DFT results

crystal; symmetry; case; theory; remark; substitution energy E_sub [eV]
GaAl3As3Sb; Amm2; Sn substituting for Al (next to 2 As and 2 Sb), 1 out of 12; HSE06; doubtful: it includes the strain energy of another functional's geometry; 1.82
ferroelectric LiNbO3; R3c; Ir substituting for Nb, 1 out of 8; BLYP; doubtful: it includes the strain energy of another functional's geometry; 8.39
AgAl5; P4/mmm; Ga substituting for Al (site 1 of 3), 1 out of 20; r2SCAN+SOC; -; 0.19
Ga3Al4P2As5; I-4m2; Si substituting for Al (next to 2 As and 2 P), 1 out of 8; PET-OMat-S (machine-learned potential); -; 1.44
Al3PAsSb; P3m1; S substituting for As (site 1 of 2), 1 out of 8; HSE06; doubtful: it includes the strain energy of another functional's geometry; 0.60
1T-HfTe2; -; Ge substituting for Te, 1 out of 18; HSE06+D3(BJ); doubtful: it includes the strain energy of another functional's geometry; 2.75
GeSb2Te4; R3m; Si substituting for Ge, 1 out of 4; optB88-vdW; doubtful: it includes the strain energy of another functional's geometry; 0.57
LiTiP2O7; P21; As substituting for P (site 2 of 2), 1 in 8; PBEsol; -; 2.36
In2Ti2O7; C2/m; P substituting for O (2-fold site), 1 out of 21; r2SCAN; -; 6.90
KNaPdSe2; Cmc21; Ag substituting for Pd, 1 out of 6; r2SCAN; -; 0.98
LiZrPdIn; F-43m; Cd substituting for In, 1 out of 8; optB88-vdW; doubtful: it includes the strain energy of another functional's geometry; 0.94
SiGe; P-4m2; Sb substituting for Ge (next to 4 Si), 1 in 32; r2SCAN; doubtful; 0.99
TiCu2Al; Fm-3m; Si substituting for Al, 1 out of 8; PBEsol; -; 0.40
Au3In4; I-43d; Hg substituting for Au, 1 out of 12; r2SCAN; -; 0.56
Hf3ZrS3Se5; P1; Cl substituting for Se (site 1 of 5), 1 out of 10; r2SCAN; doubtful: it includes the strain energy of another functional's geometry; -0.41
BaCu3O4; Cmmm; As substituting for Cu (site 2 of 2), 1 out of 12; optPBE-vdW; doubtful: it includes the strain energy of another functional's geometry; -0.80